B3LYP predicts that 2H-SnS2 (P-3m1) (-0.8% biaxial strain in the (0001) plane) has a calculated electronic band gap of 2.51 eV. In the lab, SnS2 (P-3m1) shows a band gap of 2.28 eV (single crystal, p-type, halogen-free vapor transport, 5% excess sulfur).